DFT results

compound; case; method; dNN(Ba–S) at q = +2 [Å]; Ba off-site displacement, q = +2 [Å]; dNN(Ba–S) at q = +1 [Å]; Ba off-site displacement, q = +1 [Å]; dNN(Ba–S) at q = 0 [Å]; Ba off-site displacement, q = 0 [Å]
cubic zinc sulfide; barium substituting for zinc (Ba(Zn)); DD-RSH-CAM; 2.90; 1.06; 2.81; 0.96; 2.76; 0.54